Calculated properties

A pair made of Ta incorporated on the Hf sublattice and S incorporated on the O sublattice in monoclinic hafnium dioxide [P2_1/c, No. 14] was studied in HSE06 hybrid DFT (remark: S_O–Ta_Hf(+5) may not be converged; the host may rearrange around S_O–Ta_Hf(+5); a level of S_O–Ta_Hf may be missing), where its net spin moment at charge +5 equals 0 μB.